Computed values

Within rev-vdW-DF2, AlH2Cp adsorbed on Al/Ru-terminated RuAl(110) (remark: an adsorbate's ring lies on the surface, and has nearly left its metal) is found to have an aluminum–hydrogen bond length in the adsorbate of 1.92 Å.